DFT results

Within DFT (r2SCAN), Ti$_{2}$TaAl (space group No. 123) is found to have a total DOS at the Fermi energy calculated with SOC of 0.81 per eV per atom and an atomisation energy per atom including spin-orbit effects of 5.33 eV per atom.
Within DFT (r2SCAN), Cs$_{2}$PuF$_{6}$ (space group No. 164) is found to have an energy separation to the next valence band of the same spin of 0.00 eV and an energy separation between the spin-up and spin-down valence-band maxima of 2.69 eV.
Within DFT (r2SCAN), La$_{3}$ScP$_{5}$ (space group No. 193) is found to have a ΔE$_{f}$ of -1.44 eV per atom.
Within r²SCAN+U, MgCr$_{3}$Am$_{4}$O$_{12}$ (space group No. 2) is found to have a calculated E$_{g}$ (insulating spin channel) of 3.08 eV.